First-principles data

Compound	Case	Functional	Remark	Result
low-density amorphous InGaZnO$_4$ (5.24 g/cm³)	O atom (bonded to 2 In and 1 Zn at 1.90 to 2.07 Å), pristine, quenched model 7	LAK on r²SCAN geometries	such values missed their lab check; a learned potential made the glass	¹⁷O quadrupolar coupling constant C_Q 3.63 MHz
amorphous Ga$_2$O$_3$	O atom (bonded to 3 Ga at 1.86 to 1.95 Å) (the 3rd highest in coupling of 3 such), pristine, quenched model 1	r²SCAN	such values missed their lab check; a learned potential made the glass	¹⁷O quadrupolar coupling constant C_Q 4.98 MHz; electric-field-gradient (EFG) asymmetry η 0.73